HSE06 on r2SCAN geometries (VASP) gives N on Si's site at the single Shockley stacking fault (3,1) on (0001) in SiC (P6_3mc) (4H structure, Zhdanov symbol written toward the silicon face, +1 charge state, energy zero at its cubic site in the bulk on the lower-energy side of the polar stacking fault) (remark: not checked against measurements; uncertain by about 0.005 eV from the potential step across the fault) an E_site (cubic stacking, 0.9 Å from the fault midplane toward the anion face) of 0.074 eV, a site energy ΔE in a hexagonal (h) stacking environment, 1.6 Å from the centre of the planar defect towards the cation-terminated face of 0.148 eV and an E_site (cubic stacking, 3.5 Å from the fault midplane toward the anion face) of -0.013 eV.
rev-vdW-DF2 predicts that an ordered monolayer of the thiol C8H18S (R-SH → RS* + H*, R = octyl, H* on a surface anion) on bare Cu2O(111) surface (remark: this kind of calculation missed its lab check; a non-stoichiometric surface may be more stable; at one density or more, the molecules pull a cation off the surface, and may etch it; at one density or more, includes a rearrangement of the surface) has a packing density with the lower energy per molecule (3.23 vs. 4.84) of 3.23 molecules/nm².
RPBE//r2SCAN+rVV10 predicts that the reaction H* + H* → H2(g) (recombinative desorption) at the two atoms of one dimer (Ge-H and Ge-H) on H-covered Ge(001)-2×1, strained by −3.0% in its plane (lateral cell area of 2.41 nm²) (remark: not checked against measurements) has an E_rxn to fully separated products of 0.82 eV, a ΔEr to the adsorbed product state, prior to desorption of 0.84 eV and an E_des (product) of -0.02 eV.
B3LYP-D4/C-PCM with no outer waters gives aqueous [MoOCl(OH)3(H2O)]⁻ (distorted octahedral, doublet) a length of the O–H bond to the most positive H atom of 0.970 Å, a zero-point energy of 175.9 kJ/mol and a Mo coordination number of 6.
r2SCAN+rVV10 predicts that wurtzite AlN with Zn on 4.17% of the cation sites and Zr on 4.17% of the cation sites (stress-free, one quasi-random Al44Zn2Zr2N48 cell) has a mean Al charge state from Bader partitioning, positive for electron loss of 2.50 e, a mean Zn charge state from Bader partitioning, positive for electron loss of 1.09 e, a mean Zr charge state from Bader partitioning, positive for electron loss of 2.31 e and a mean N charge state from Bader partitioning, positive for electron loss of -2.43 e.
r2SCAN+rVV10 gives ZrO2 (polar orthorhombic, No. 29) doped with Ca and Mo on 3.12% and 3.12% of the cation sites respectively (σ = 0, single SQS configuration, Zr30CaMoO64) a density ρ of 5.948 g cm⁻³ and an effective frequency of the polar lattice vibrations of 296 1/cm.
r2SCAN-D4/SMD//B3LYP-D4 predicts that the SiF3-OSiH3 + HF2⁻ + NH4⁺ reaction (aqueous, Si-O cleavage, SiO2 cluster model) (associative route in 1 M pre-associated etchant with 3 extra explicit solvent waters) (remark: this method missed its lab check) has a ΔGRC relative to isolated reactants (T = 25 °C) of 14.7 kJ/mol, a free energy of TS1 (Si–F formation with H transfer) relative to the isolated reactants at 25 °C of 19.2 kJ/mol, a ΔG of the first intermediate (adduct) vs. separated reactants at 25 °C of -21.2 kJ/mol, a ΔG‡ of TS2 measured from the separated reactants at 25 °C (Si–F formation with 3 H transfers) of -4.6 kJ/mol, a relative Gibbs energy of the adduct INT2 (25 °C, separated reactants as zero) of -40.7 kJ/mol and a Gibbs free energy of TS3 (Si-O bond cleavage) relative to the separated reactants at 25 °C of -18.8 kJ/mol.
r2SCAN predicts that polar orthorhombic (Pca21) ZrO2 with Ta on 3.12% of the cation sites and N on 1.56% of the anion sites (σ = 0, single SQS configuration, Zr31TaO63N) (remark: not checked against measurements) has a B_VRH of 205 GPa and a Hill-averaged shear modulus of 107 GPa.
HSE06 + transition-state theory with r2SCAN prefactors predicts that O-site vacancy in an amorphous InGaZnO4 model cooled at 270 K/ps (168-atom cell, configuration 1) (remark: a learned potential made the glass; not checked against measurements; the highest saddle's energy is only estimated; corrected for the glass's own relaxation) has a base-10 logarithm of the defect diffusivity in cm²/s at 100 °C in the +2 charge state of -22.2, a base-10 logarithm of the defect diffusivity in cm²/s at 200 °C in the +2 charge state of -17.5, a base-10 logarithm of the defect diffusivity in cm²/s at 300 °C in the +2 charge state of -14.5 and a base-10 logarithm of the defect diffusivity in cm²/s at 400 °C in the +2 charge state of -12.4.
DD-PBE0 on HSE06 geometries predicts that a vacancy of Al next to a vacancy of O in theta-Al2O3 (C2/m) (charge +1, spin 1, on the Al site with 4 O at a mean 1.77 Å and the O site with 3 Al at a mean 1.83 Å, about C1 symmetry, nucleus: Al with 6 O at 1.85 to 1.99 Å, 1.89 Å from the atom with the most spin, mean of 2 alike) (remark: the isotropic part lacks core polarization) has an isotropic component of the aluminum-27 hyperfine interaction of -12.2 MHz and an axial part b of the aluminum-27 hyperfine interaction (A∥ = A_iso + 2b) of 0.59 MHz.
RPBE ΔSCF on r2SCAN+rVV10 geometries gives an O atom (bonded to H and C, and to Cu of the surface) of intact adsorbed EtOH on adsorbate-free Cu(111) (adsorbed at an areal density of 1.14/nm²) (remark: not checked against measurements) a core-level O 1s binding-energy shift (relative to O bonded to H and C in gaseous EtOH, after adding the adsorbate-free surface's work function) of -1.06 eV.
harmonic transition-state theory on r2SCAN+rVV10//rev-vdW-DF2 predicts that the reaction CH3OH* → CH2OH* + H* on Al-terminated θ-CuAl2(001) (remark: the same calculation in rev-vdW-DF2 missed its lab check on barriers) has a log10 kf(200 °C) in s⁻¹ of -3.3, a log10 kf(300 °C) in s⁻¹ of -0.6, a log10 kf(400 °C) in s⁻¹ of 1.3, a lg(k_rev/s⁻¹) at 300 °C, site-normalised, unit coverages of 2.4 and a log10 of the probability of reaction per surface impingement from the gas at 300 °C of -9.4.
r2SCAN predicts that an O atom (neighbours Ga at 1.89 Å (which has 4 O), Zn at 1.97 Å (4 O), In at 2.13 Å (5 O), In at 2.21 Å (5 O); 2.91 Å from the defect) at an O vacancy (charge +2; the missing O was bonded to 1 In, 1 Ga and 2 Zn; nearest metals Zn at 2.1 Å, In at 2.5 Å, Ga at 2.6 Å, Zn at 2.7 Å and Zn at 3.5 Å) in a-InGaZnO (In:Ga:Zn = 4:2:3) (remark: not checked against measurements; a learned potential made the glass; includes a lasting rearrangement of the glass; without the cell's charged background, about 0.2 eV higher per unit of positive charge; with the core hole its sign may differ) has an O 1s binding energy shift without final-state effects, relative to the O average in the defect-free film of 1.34 eV and a defect-induced initial-state shift in the O 1s binding energy of the same atom of 1.67 eV.
LAK on r2SCAN geometries predicts that GaN (space group P63mc) with 1.39% O occupancy of the N sites (6.1×10²⁰ O atoms per cm³) (neutral dopants arranged periodically, fixed undoped r2SCAN cell, without spin-orbit interaction) (remark: the same calculation in HSE06 missed its lab check) has a theoretical change in the gap between the host-like VBM and CBM on doping of -0.074 eV.
r2SCAN-D4//PBE0-D3(BJ) predicts that the gas-phase reaction Cu(thd)2 → Cu(thd) + thd (thd: 2,2,6,6-tetramethyl-3,5-heptanedionato) (remark: not checked against measurements) has a bond-breaking enthalpy at 298 K of 349.1 kJ/mol.
r2SCAN+rVV10 predicts that B-substituted GaN in the layered hexagonal phase, kept flat, with B at 8.33% cation-site occupancy (pinned to the wurtzite polymorph's (0001) surface mesh, biaxial in-plane strain of -2%, cation disorder from a single Ga44B4N48 SQS) has a mean Ga charge state from Bader partitioning, positive for electron loss of 1.67 e, a mean B charge state from Bader partitioning, positive for electron loss of 2.29 e and a mean N charge state from Bader partitioning, positive for electron loss of -1.72 e.
RPBE//rev-vdW-DF2 predicts that CH2C(C)CH* + O* → CH2C(C)C* + OH* on Ru(10-15) has an ETS − EIS, with the reactants adsorbed separately as the initial state of 1.76 eV.
r2SCAN on r2SCAN+rVV10 geometries gives an O atom (bonded to Mo, and to 3 W of the surface) of intact adsorbed MoO2Cl2 on adsorbate-free W(110) (adsorbed at an areal density of 0.88/nm²) (remark: partly dissociated, with a bond stretched by over 18%; at best metastable, as a reacted form is lower) a Bader charge on O in the ground state of -1.20 e, a Bader charge on O in the core-hole state, including the charge of the hole of -0.81 e and a gain in QTAIM electron population of the adsorbate due to the core hole (exaggerates the charge transfer) of 0.73.
HSE06 gives an O atom (bonded to 2 Si at 1.62 to 1.65 Å with an angle of 137°; 2.0 Å from the defect's centre; 1.9 Å into the amorphous SiO2 from the interface) at a Si dangling bond (backed by three O) with added F (charge 0; 2.9 Å into the amorphous SiO2 from the interface) in a stack of SiO2/Si(001) (remark: one small model of the interface) a ground-state O partial charge from intrinsic atomic orbitals of -0.92 e.
r2SCAN+rVV10 gives the 10-cation-layer free-standing (110) slab of NaCl-type AlN (Fm-3m) (bare surfaces) (remark: not checked against measurements; the k-mesh can miss a band edge) an ionization energy averaged over both surfaces of 4.75 eV, an EA (average of both surfaces) of 3.15 eV and a theoretical bandgap (counting any surface states) of 1.60 eV.
r2SCAN+rVV10 gives the reaction Si-N + HBr → Si-Br + H-N of one molecule with one Si-N bond in amorphous Si2N2O network (one site chosen for a low TS energy: bond length 1.72 Å, Si under attack bound to 1 O and 3 N, departing N bound to 3 Si at 87° and 122° from the bond) (remark: this method missed its lab check on reaction energies; a learned potential made the glass; the attacked bond doesn't fully break) a ΔEr with respect to the isolated gas molecule and the empty glass host (exothermic if < 0) of 0.37 eV.
r2SCAN+rVV10 gives the reaction Si-O + HBr → Si-Br + H-O of one molecule with one Si-O bond in OSG network (SiCOH) of composition Si27C18O45H54 with 1.5 silicon atoms per CH3 group (for one representative 1.62 Å Si–O bond, attacked Si coordinated by 3 O and 1 C, leaving O by 2 Si, Si–O–Si angle 150°) (remark: not checked against measurements; the glass is a bond-switching model) an insertion energy of the intact molecule from the gas phase to a site beside the bond in the empty glass of -0.26 eV.
rev-vdW-DF2 predicts that CH2CC adsorbed on Al3Sc(111) exposing both Al and Sc atoms (remark: this method missed its lab check) has a formation energy w.r.t. CH4(g) + H2(g) of 4.12 eV.
LAK on r2SCAN geometries predicts that an O atom (bonded to 3 In; 2.98 Å from the defect) at an O vacancy holding one H (charge -1; as H on metal; the missing O was bonded to 3 In and 1 Ga; nearest metals In at 2.0 Å, Ga at 2.1 Å, In at 2.5 Å, In at 3.3 Å and In at 3.6 Å) in a-InGaO (In:Ga = 3:1) (remark: such values missed their lab check; a learned potential made the glass; it may ionize in a larger cell; metals trap two of the electrons, and in HSE06 such forms are almost never as stable as charge +1; includes a lasting rearrangement of the glass) has a ¹⁷O quadrupole coupling constant (C_Q) of 5.12 MHz.
ωB97M-V//ωB97X-D3(BJ) gives the gas-phase reaction Al(CH3CH(CH3)O)(CH3)2 + Si(O)(OSiH3)3 → Al(CH3CH(CH2)O)(CH3)2 + Si(OH)(OSiH3)3 (second reactant: a molecular model of a non-bridging oxygen, which is an Si-O radical; surface modeled: silica) (remark: not checked against measurements; the pair has a much lower bound form, so the molecule may stay on the site instead) a 298 K reaction enthalpy of -78.8 kJ/mol, a Gibbs free energy change for the reaction at 100 °C and 1 bar of -75.9 kJ/mol, a Gibbs free energy change for the reaction at 200 °C and 1 bar of -75.9 kJ/mol, a Gibbs free energy change for the reaction at 300 °C and 1 bar of -76.4 kJ/mol and a Gibbs free energy change for the reaction at 400 °C and 1 bar of -77.0 kJ/mol.
r2SCAN+rVV10 with HSE06 band edges + a hydrogenic model with r2SCAN's band mass gives tin-site gallium in tetragonal SnO (remark: an unsure finite-size correction; this method missed its lab check) a (0/-1) level relative to the valence band maximum of 0.11 eV and a (0/-1) level's depth below the conduction band minimum of 0.16 eV.
rev-vdW-DF2 predicts that the surface step WOF4* + SiI3* → WOF3* + SiFI3* on the silicon-terminated (112) face of tetragonal WSi2 (remark: this method missed its lab check; further bonds break past the saddle) has an ETS − EIS, with the reactants adsorbed separately as the initial state of 0.45 eV.
DD-PBE0 predicts that Cl_i defect in amorphous In-Ga oxide, cation ratio In:Ga = 1:2 (average over sites, Fermi energy at the conduction band bottom, with respect to ½Cl2) (remark: a learned potential made the glass; not checked against measurements) has an E_form, charge state -1 of -0.91 eV.
rev-vdW-DF2 gives the reaction H2* → 2 H* on Si-terminated tetragonal MoSi2(112) (remark: not checked against measurements) a reaction energy for separately adsorbed reactants and products of -0.98 eV.
r2SCAN+rVV10 in VASP gives ZrCp(NMe2)3 adsorbed on bare C54-TiSi2(001) (non-dissociative adsorption, θ = 0.64 nm⁻²) (remark: not checked against measurements; the thin slab distorts; the surface is metastable, as it has a lower form; at best metastable, as a reacted form is lower in r2SCAN+rVV10) an E_slab+ads − E_slab − E_ads,free of -2.54 eV.
DD-r2SCAN predicts that Ru on Zr's site in monoclinic ZrO2 (P21/c) (in its lowest form at each charge) (remark: the supercell may bias an open shell's anisotropy; not checked against measurements) has a lowest principal value of the elastic dipole tensor for q = +1, EF = E_VBM (positive = expansive) of -14.2 eV, a middle eigenvalue of the elastic dipole tensor, charge state +1, EF at the valence band maximum (positive for lattice expansion) of -3.4 eV and a largest principal value of the elastic dipole tensor in charge state +1 with the Fermi level at the VBM (positive for lattice expansion) of 3.5 eV.
r2SCAN+rVV10 gives the reaction BuSH → SBu* + H* (by S-H scission, opening one of the surface's Si-O bonds; BuSH = butanethiol) on α-cristobalite SiO2(101) with a surface Si-H density of 4.9 nm⁻² (slab cell with a surface area of 1.63 nm²) (remark: not checked against measurements) a reaction energy from the separated reactants to the adsorbed products of 0.92 eV.